{"compound": "cubic CrN", "system": "neutral vacant chromium site, chromium-rich environment", "method": "DFT (r2SCAN)", "defect formation energy [eV]": 3.72}
{"compound": "bixbyite Y2O3", "system": "zinc diffusing interstitially, charge state 0", "method": "DFT (r2SCAN)", "remark": "In r2SCAN a form with the displaced host atom further from the guest, or the host further rearranged, lies up to 0.4 eV below the lowest compact form; this method missed its lab check", "E_m (3D) [eV]": 0.26}
{"compound": "hexagonal Zr6CuBi2(0001) surface", "space_group": "#189", "system": "outermost layer Zr3Bi2, subsurface Zr3Cu", "method": "DFT (r2SCAN)", "work function [eV]": 3.83}
{"compound": "rhombohedral Ti2(PO4)3(11-20) surface", "space_group": "#167", "system": "outermost layer 4 O, subsurface P and 2 P", "method": "DFT (r2SCAN)", "mean of the two principal surface stresses (tension positive) [N/m]": 1.2}
{"compound": "hexagonal Sn5W8O22", "space_group": "#176", "system": "hydrogen in an interstitial position, under the most favorable growth conditions for the defect", "method": "r²SCAN with HSE06 band edges", "remark": "further charges may be stable", "defect formation energy with E_F halfway between the VBM and CBM [eV]": 0.49}
{"compound": "tetragonal MnCo2Ga3(0 0 1) surface", "space_group": "#123", "system": "outermost layer a half layer of Mn, subsurface Ga", "method": "DFT (r2SCAN)", "Mn surface-atom displacement along the outward normal, referenced to the slab center [angstrom]": -0.18}
{"compound": "orthorhombic Cd(NH3)2B6O10N2H6(1 0 0) surface", "space_group": "#43", "system": "outermost layer O (out of CdN2O2), subsurface B (out of NH3BO), O, B, a half layer of H, a half layer of O, a half layer of H, NH3O (out of NH3BO), HB, CdN2O (out of CdN2O2) and HB", "method": "r²SCAN+rVV10", "O surface-atom displacement along the outward normal, referenced to the slab center [angstrom]": -0.18}
{"compound": "La2ScAlO6", "space_group": "P21/c", "system": "La on Sc's site, in the growth that favours it most", "method": "r²SCAN with HSE06 band edges", "remark": "further charges may be stable", "formation energy (charge +2, Fermi level at VBM) [eV]": 2.12, "formation energy (charge +1, Fermi level at VBM) [eV]": 1.88, "formation energy (charge 0, Fermi level at VBM) [eV]": 2.68}